We ran r2SCAN meta-GGA on an O atom (bonded to 3 Ga; 3.20 Å from the defect) at interstitial H (charge +1; as a hydroxyl; nearest metals Zn at 2.4 Å, Ga at 2.6 Å, In at 2.7 Å, Ga at 2.9 Å and Ga at 3.3 Å) in amorphous InGaZnO_x (In/Ga/Zn molar ratio 1/4/1) (remark: not checked against measurements; a learned potential made the glass; without the cell's charged background, about 0.2 eV higher per unit of positive charge; with the core hole its sign may differ) and found that its O 1s XPS binding energy shift (initial-state approximation) referenced to the mean of all O sites in the defect-free film is 0.31 eV and its initial-state oxygen 1s core-electron binding energy minus that of the same atom without the defect is -0.03 eV.
When the surface reaction CH₂C(O)CHC(O)O* + O* ⟶ CHC(O)CHC(O)O* + OH* on the Rh(100) slab is calculated with harmonic transition-state theory on RPBE//rev-vdW-DF2, the log10 of the site-normalized forward rate constant in s⁻¹ at unit coverages, 200 °C is -0.6, the log10 of the site-normalized forward rate constant in s⁻¹ at unit coverages, 300 °C is 1.7, the log10 of the site-normalized forward rate constant in s⁻¹ at unit coverages, 400 °C is 3.3 and the 300 °C reverse rate constant per site at unit coverages, log10(k/s⁻¹) is 2.5.
We ran r²SCAN+rVV10 on the band of the symmetric Al-C stretch of CH2 bonded to Al and C (mixed with the Hf-O stretch of OH bonded to Al and Hf; one mode per cell) at the reacting site after the step O-H* + AlEt3 → O-AlEt2* + C2H6 on hydroxylated monoclinic HfO2(-111), with 2.3 terminal OH and 2.3 bridging OH per nm² (1.3 nm² cell) (remark: not checked against measurements; the product may have lower forms) and found that its IR intensity per cell with the field normal to the surface is 0.1 km/mol.
We ran harmonic transition-state theory on rev-vdW-DF2 on the reaction Ni(CH2CHCH2)(Cp)* → Ni(Cp)* + CH2CHCH2* on Si-terminated NiSi2(111) precovered with 5.2 I per nm² (in-plane cell area 1.15 nm²) (remark: this method missed its lab check on clean surfaces' barriers; any barrier to entering the layer is left out; may be too fast, as any rise to the separated fragments isn't counted) and found that its log10 of the reactive sticking coefficient at 300 °C, neglecting site blocking by the layer is -2.2.
We ran PBE0-D3(BJ) on r²SCAN+rVV10 geometries on one CO2 molecule in vitreous As₂Se₃ (bottleneck of one cell, d(center–nearest atom) = 2.23 Å in the unperturbed host, guest–host d_min = 2.92 Å for C···As) (remark: not checked against measurements; a learned potential made the glass; a lower path may be missing) and found that its permeation barrier (highest point on the lowest-barrier path through the glass, relative to the free gas) is 0.82 eV and its diffusion activation energy ED (maximum along the most favourable pathway through the glass, measured from the most stable site) is 1.03 eV.
We ran DFT (PBEsol) on the band of the antisymmetric Si-N stretch of NH bonded to two Si (one mode per cell) at the reacting site before the step N-H* + Hf(NEtMe)4 → N-Hf(NEtMe)3* + HNEtMe on β-Si3N4(0001) with 6.0 NH2 and 6.0 NH per nm² (1.5 nm² cell) (remark: not checked against measurements; less sure, as it couples to atoms that were held) and found that its IR intensity per cell with the field normal to the surface is 2.9 km/mol.
We ran r²SCAN+rVV10//rev-vdW-DF2 on Hf(HBr)(NH₂)Br₂/HfN(100) with mixed Hf/N termination (remark: the same calculation in rev-vdW-DF2 missed its lab check; a structure isn't fully relaxed; a bond is so stretched that an adsorbate may be little more than its pieces; some starts fell apart, so it may be short-lived) and found that its formation energy (reference phases: Hf(s), HBr(g), NH₃(g), H₂(g)) is -7.72 eV.
When the band of the antisymmetric Si-Cl stretch of Cl bonded to Si (one mode per cell) at the reacting site after the step SiH2Cl2(g) → SiHCl2* + H* (at an adatom and the nearest rest atom (bare Si and bare Si)) on clean Si(111)(2×2) with adatoms (in-plane cell area of 1.5 nm²) is calculated with DFT (PBEsol) (remark: not checked against measurements; the product may have lower forms; rough, from few k-points), the integrated IR absorption intensity per cell, summed over both in-plane polarisations is 100 km/mol.
When the TS of the oxidative addition IrCl(CO)₂(g) + CH₃CH₂I(g) → Ir(C₂H₅)ClI(CO)₂(g) (on the singlet potential energy surface) is calculated with ωB97X-D3(BJ), the imaginary-mode wavenumber (magnitude) is 346 cm⁻¹ and the Hirshfeld charge of the first reactant fragment is -0.22 e.
We ran ωB97M-V//ωB97X-D3(BJ) on the gas-phase abstraction SiH(N(CH3)2)3 + Br → SiH(N(CH2)(CH3))(N(CH3)2)2 + HBr and found that its heat of reaction ΔH at 298 K is 20.3 kJ mol⁻¹, its ΔG_rxn (100 °C, 1 bar) is 6.6 kJ mol⁻¹, its ΔG_rxn (200 °C, 1 bar) is 2.5 kJ mol⁻¹, its ΔG_rxn (300 °C, 1 bar) is -1.7 kJ mol⁻¹ and its ΔG_rxn (400 °C, 1 bar) is -6.0 kJ mol⁻¹.
When a single adatom of Al at a step of type A (square microfacet) on Os(0001) is calculated with transition-state theory on r²SCAN+rVV10 (remark: this method missed its lab check on barriers), the single-path hop rate of a step-attached adatom along the step foot at 25 °C is 0.030 s⁻¹, the single-path hop rate of a step-attached adatom along the step foot at 100 °C is 23 s⁻¹, the single-path hop rate of a step-attached adatom along the step foot at 250 °C is 45000 s⁻¹ and the single-path hop rate of a step-attached adatom along the step foot at 400 °C is 3e+06 s⁻¹.
When an O atom (bonded to 3 In and 1 Zn at 2.09 to 2.21 Å) in amorphous indium-zinc oxide (1:3 In:Zn) (sample 7, generated by quenching, no defect introduced) is calculated with r2SCAN meta-GGA (remark: such values missed their lab check; a learned potential made the glass), the ¹⁷O quadrupolar coupling constant C_Q is 2.75 MHz and the η (EFG) is 0.85.
We ran B3LYP-D4/C-PCM on the second intermediate in the aqueous cleavage of the Ge-O bond of GeF3-OSi(OH)3 (a cluster model of a silicate of Ge) by OH⁻ (3 further explicit waters, etchant at 1 mol/L, associative path; at this point: adduct) and found that its Ge–O distance to the leaving group is 1.777 angstrom.
When the band of the Si-N stretch of N bonded to two C and Si (mixed with the skeletal bend at Si bonded to two C, N and O; skeletal bend at N bonded to two C and Si; one mode per cell) at the reacting site after the step O-H* + SiMe3(NC4H8) → O-SiMe2(NC4H8)* + CH4 on amorphous SiO₂ slab bearing 4.1 OH per square nanometer of surface (in-plane cell area of 1.5 nm²) is calculated with rev-vdW-DF2 (remark: not checked against measurements; one small patch, and a learned potential made the glass; the product may have lower forms; less sure, as it couples to atoms that were held), the IR intensity per cell with the field normal to the surface is 7.5 km/mol.
When an MFM capacitor at 0 V (ferroelectric: Pca21 Hf₀.₅Zr₀.₅O₂ (111), both electrodes: Pt (111)) (6 cation planes thick, ordered alloy, fcc Pt strained to fit the film, abrupt single-domain model, polarization counted from cubic fluorite, with Si in place of all the outermost cations at its top interface, polarized away from the top interface) is calculated with TASK on r²SCAN+rVV10 geometries (remark: not checked against measurements; an electrode reconstructed; rough, as the potential in the film isn't linear; the film became distorted at an interface), the out-of-plane electric field Ez inside the film (negative if antiparallel to P) is -7.9 MV/cm.
When calcium diffusing by the vacancy mechanism in Al₃Sc (Pm-3m) (substitutional on the Al site, paired with V_Al) is calculated with PBEsol on r²SCAN geometries (remark: the same calculation in r2SCAN missed its lab check), the activation energy for diffusion with a frozen-in vacancy concentration is 0.89 eV.